Computed values

Q: What does r2SCAN give for MgTaN2 in #194?
A: The least plasma energy over polarisations is 2.31 eV, the ratio of the second-greatest to the greatest of the three principal plasma energies is 1, the share of sunlight that a flat surface absorbs is 73 %, the transmittance of daylight through a film 200 nm thick is 16 %, the plasmonic quality −ε1/ε2 at 555 nm is 0.00 and the reflectance at 555 nm is 26 %.